{"compound": "monoclinic RhSr2Rb3O6", "space_group": "C2/m, monoclinic", "method": "r²SCAN", "hole mass (at 4° from the normal to the bc plane) [m_e]": 6.5, "hole mass (at 4° from c) [m_e]": 13, "hole mass (along b) [m_e]": 13}
{"compound": "hexagonal perovskite barium nickelate", "method": "r2SCAN+U", "hole mass (in the ab plane) [m_e]": 3.5, "hole mass (along c) [m_e]": 3.8}
{"compound": "monoclinic TlBS3", "space_group": "Cc, monoclinic", "method": "r²SCAN", "hole mass (at 6° from a) [m_e]": 1.1, "hole mass (along b) [m_e]": 1.6, "hole mass (at 6° from the normal to the ab plane) [m_e]": 3.5}
{"compound": "trigonal AmAlTeO6", "space_group": "P-31c, trigonal", "method": "r²SCAN", "hole mass (in the ab plane) [m_e]": 9.7, "hole mass (along c) [m_e]": 5.3}
{"compound": "orthorhombic HfIn2O5", "space_group": "Pnma, orthorhombic", "method": "r²SCAN", "hole mass (along a) [m_e]": 2.2, "hole mass (along b) [m_e]": 4.9, "hole mass (along c) [m_e]": 18}
{"compound": "K2HgO2", "space_group": "I4/mmm", "method": "r²SCAN", "hole mass (in the ab plane) [m_e]": 3.1}
{"compound": "orthorhombic CuLuO3", "space_group": "Pnma, orthorhombic", "method": "r²SCAN", "hole mass (along b) [m_e]": 2.6, "hole mass (along c) [m_e]": 3.6, "hole mass (along a) [m_e]": 5.2}
{"compound": "monoclinic CrLiO3F", "space_group": "C2/m, monoclinic", "method": "r²SCAN", "hole mass (along b) [m_e]": 6.0, "hole mass (at 6° from a) [m_e]": 11}
{"compound": "K3La2YO6", "space_group": "C2/m", "method": "r²SCAN", "hole mass (at 4° from a) [m_e]": 2.4, "hole mass (along b) [m_e]": 2.7, "hole mass (at 4° from the normal to the ab plane) [m_e]": 32}
{"compound": "Ag3UBr2F6", "space_group": "C2/m", "method": "r2SCAN+U", "hole mass (along b) [m_e]": 1.5, "hole mass (at 28° from the normal to the ab plane) [m_e]": 1.5, "hole mass (at 9° from [10−1]) [m_e]": 3.4}
{"compound": "Li2Sc2TiS6", "space_group": "C2/m", "method": "r²SCAN", "hole mass (along b) [m_e]": 0.33, "hole mass (at 2° from a) [m_e]": 0.51, "hole mass (at 2° from the normal to the ab plane) [m_e]": 4.5}
{"compound": "monoclinic VMn2Cl6", "space_group": "C2/m, monoclinic", "method": "r2SCAN+U+rVV10", "hole mass (along b) [m_e]": 3.4, "hole mass (at 21° from [101]) [m_e]": 29}
{"compound": "triclinic C15H11NO4", "space_group": "P-1, triclinic", "method": "r2SCAN+rVV10", "hole mass (at 4° from a) [m_e]": 1.4, "hole mass (at 3° from [01−1]) [m_e]": 5.2}
{"compound": "orthorhombic Ca3SrSe4", "space_group": "Cmmm, orthorhombic", "method": "r2SCAN+rVV10", "hole mass (along c) [m_e]": 0.76, "hole mass (along a) [m_e]": 0.77, "hole mass (along b) [m_e]": 0.78}
{"compound": "CuPd2O5", "space_group": "C2/c", "method": "r²SCAN", "hole mass (along b) [m_e]": 1.8, "hole mass (at 3° from c) [m_e]": 2.5, "hole mass (at 3° from the normal to the bc plane) [m_e]": 20}
{"compound": "orthorhombic SnSr2Se3F2", "space_group": "Pnma, orthorhombic", "method": "r²SCAN", "hole mass (along c) [m_e]": 1.2, "hole mass (along a) [m_e]": 1.6, "hole mass (along b) [m_e]": 32}
{"compound": "Ca2AlWO6", "space_group": "P21/c", "method": "r2SCAN+U", "hole mass (at 2° from the normal to the ab plane) [m_e]": 3.3, "hole mass (along b) [m_e]": 6.4, "hole mass (at 2° from a) [m_e]": 12}
{"compound": "C12H18Cu4I4N4", "space_group": "P-1", "method": "r2SCAN+rVV10", "hole mass (along a) [m_e]": 0.68}
{"compound": "RbKSiS3", "space_group": "C2/m", "method": "r2SCAN+rVV10", "hole mass (at 17° from [101]) [m_e]": 3.8, "hole mass (along b) [m_e]": 3.9, "hole mass (at 5° from [10−1]) [m_e]": 6.2}
{"compound": "monoclinic CeClF3", "space_group": "C2/m, monoclinic", "method": "r²SCAN", "hole mass (along c) [m_e]": 0.96, "hole mass (normal to the bc plane) [m_e]": 16, "hole mass (along b) [m_e]": 20}
{"compound": "monoclinic FeSeO4F", "space_group": "C2/c, monoclinic", "method": "r2SCAN+U", "hole mass (at 11° from the normal to the bc plane) [m_e]": 1.6, "hole mass (along b) [m_e]": 4.1, "hole mass (at 11° from c) [m_e]": 17}
{"compound": "monoclinic AgGeF5", "space_group": "C2/c, monoclinic", "method": "r²SCAN", "hole mass (at 19° from the normal to the ab plane) [m_e]": 32, "hole mass (at 19° from a) [m_e]": 47}
{"compound": "monoclinic ZrTlRbS3", "space_group": "P21/m, monoclinic", "method": "r2SCAN+rVV10", "hole mass (at 17° from the normal to the ab plane) [m_e]": 0.35, "hole mass (along b) [m_e]": 1.6, "hole mass (at 17° from a) [m_e]": 1.6}
{"compound": "monoclinic CrBF4Cl", "space_group": "C2/m, monoclinic", "method": "r2SCAN+U+rVV10", "hole mass (along b) [m_e]": 5.2}
{"compound": "orthorhombic UMnSe3", "space_group": "Cmcm, orthorhombic", "method": "r²SCAN", "hole mass (along c) [m_e]": 0.56, "hole mass (along a) [m_e]": 0.93, "hole mass (along b) [m_e]": 3.3}
{"compound": "monoclinic Lu4N2S3", "space_group": "C2/m, monoclinic", "method": "r²SCAN", "hole mass (at 8° from the normal to the ab plane) [m_e]": 0.31, "hole mass (along b) [m_e]": 1.2, "hole mass (at 8° from a) [m_e]": 4.6}
{"compound": "orthorhombic CaBiO4CF", "space_group": "Pcca, orthorhombic", "method": "r²SCAN", "hole mass (along a) [m_e]": 7.0, "hole mass (along c) [m_e]": 8.0, "hole mass (along b) [m_e]": 27}
{"compound": "Na4VS4", "space_group": "I-42m", "method": "r2SCAN+rVV10", "hole mass (in the ab plane) [m_e]": 12, "hole mass (along c) [m_e]": 19}
{"compound": "rhombohedral K4SeS", "space_group": "R-3m, rhombohedral", "method": "r2SCAN+rVV10", "hole mass (in the ab plane) [m_e]": 9.2}
{"compound": "monoclinic PdS2O7 (palladium(II) disulfate)", "space_group": "P21/c, monoclinic", "method": "r²SCAN", "hole mass (at 14° from the normal to the bc plane) [m_e]": 5.0, "hole mass (along b) [m_e]": 6.5, "hole mass (at 14° from c) [m_e]": 9.7}
{"compound": "orthorhombic ReYNa2N4", "space_group": "I212121, orthorhombic", "method": "r²SCAN", "hole mass (along c) [m_e]": 1.6, "hole mass (along a) [m_e]": 5.7, "hole mass (along b) [m_e]": 8.0}
{"compound": "monoclinic PuNpK2Te4", "space_group": "P2/m, monoclinic", "method": "r2SCAN+rVV10", "hole mass (along b) [m_e]": 0.32, "hole mass (at 2° from the normal to the bc plane) [m_e]": 13, "hole mass (at 2° from c) [m_e]": 20}